DFT results

Compound & Space group & Case & lab value & Functional & Remark & Result \\
\hline
BeGa2Te4 & I-4 & - & - & GLLB-SC & - & hole mass (harmonic mean over directions) 0.279 m_e \\
Cu$_2$Se$_2$TeTi & Imm2, no. 44 & - & - & HSE06 & - & computed band gap 1.13 eV \\
Pb5STe4 & R-3m & - & - & HSE06 & - & computed smallest direct gap 1.079 eV; median energy of the optical transitions 2.581 eV \\
HgMg3S2Te2 & R3m & - & - & HSE06 & - & computed smallest direct gap 1.026 eV \\
B$_2$Co$_3$Pt & Fmm2, no. 42 & - & - & LDA & - & computed band gap 0.00 eV \\
Mo$_2$PtS$_8$V & P2/m, no. 10 & in the VMo$_2$PtSe$_8$ lattice & - & r²SCAN+rVV10 & - & net magnetic moment 0.11 μB/atom \\
Si$_2$TiW & Pmn2$_1$, no. 31 & (010)-plane biaxial strain: -2.4% & - & r²SCAN & - & density of states within about 0.2 eV of the Fermi level 0.537 states/eV per atom; energy relative to the unstrained cell 18.63 meV/atom; mean in-plane stress, positive in tension -8.406 GPa \\
NiPt$_2$Zr & I4/mmm, no. 139 & - & - & HISS & - & bulk modulus 231 GPa \\
ordered YHf$_{0.5}$Ti$_{0.5}$Zn$_6$ & P-6m2, no. 187 & - & - & rSCAN & - & density of states within about 0.4 eV of the Fermi level 0.442 states/eV per atom \\
Ge$_3$Si$_2$Y$_2$ & C2/m, no. 12 & - & - & r²SCAN & - & density 5.308 g/cm³; mean distance to the nearest neighbour 2.643 Å; lattice constant a 10.98 Å; lattice constant b 3.850 Å; lattice constant c 6.716 Å; β of the conventional cell 95.50 ° \\
Nb2Ru & P-3m1 & - & - & HSE06 & doubtful: it includes the strain energy of another functional's geometry & formation energy -0.38 eV/atom \\
CCl3F3Si & C2/m & at 1.5 GPa & - & LDA & - & computed band gap 5.95 eV \\
Ir8Ag & I4/mmm & - & - & GFN1-xTB (tight binding) & - & volume 15.8 Å³/atom \\
ordered InSb$_{0.6}$As$_{0.4}$ & C2, no. 5 & - & - & PET-OMat-S (machine-learned potential) & without LO-TO splitting & highest zone-center phonon frequency 196 cm-1 \\
Be$_2$Pb$_5$S$_5$Se$_2$ & Cm, no. 8 & - & - & r²SCAN & - & formation energy -0.67 eV/atom \\
tetragonal SrZrO3 & I4/mcm & at 12 GPa & - & PBEsol & - & mean electron effective mass 0.72 m_e \\
S$_4$SeTi & P2/m, no. 10 & - & - & PET-OMAD-S+D3(BJ) (machine-learned potential) & doubtful: it relaxed to a cell whose proportions differ from the given one's by over 8% & bulk modulus 52 GPa \\
LiZrRhPb & F-43m & - & - & HSE06 & - & computed smallest direct gap 2.256 eV; shear modulus (Hill average) 62.28 GPa; Young's modulus (Hill average) 161.0 GPa; elastic constant C11 185.9 GPa; elastic constant C12 101.4 GPa; elastic constant C44 80.79 GPa \\
AlInTe$_3$ & Pm-3m, no. 221 & - & - & MS-PBEl & - & volume 30.9 Å³/atom \\
Sc4Ir3Pd & Cmmm & - & - & PET-OMat-S (machine-learned potential) & - & lowest optical phonon at the zone centre (negative if imaginary) 90.51 cm⁻¹ \\
Cr$_7$Mo$_4$NbTa$_2$V$_2$ & I-42m, no. 121 & - & - & r²SCAN & - & volume 13.9 Å³/atom \\
Al$_5$Co$_2$Ir$_2$Ni & P-1, no. 2 & ordered P-1 structure & - & r²SCAN & doubtful: a missing or small moment may come from starting with too little spin, or none & density of states within about 0.4 eV of the Fermi level 0.398 states/eV per atom \\
Mo$_2$NbO$_6$Ti & R3, no. 146 & - & - & r²SCAN & - & lattice constant a 5.000 Å; lattice constant c 15.39 Å; density 6.408 g/cm³; mean distance to the nearest neighbour 2.028 Å; shortest distance from Ti to its first shell of neighbours 1.953 Å; longest distance from Ti to its first shell of neighbours 2.084 Å \\
molybdenum monocarbide & P6$_3$/mmc, no. 194 & - & MoC (hexagonal): Poisson's ratio = 0.204 & r²SCAN & - & density of states within about 0.4 eV of the Fermi level 0.355 states/eV per atom; shear modulus (Hill average) 222.6 GPa; Young's modulus (Hill average) 552.0 GPa; Poisson's ratio (Hill average) 0.240; longitudinal speed of sound in a polycrystal 8.712 km/s; transverse speed of sound in a polycrystal 5.094 km/s \\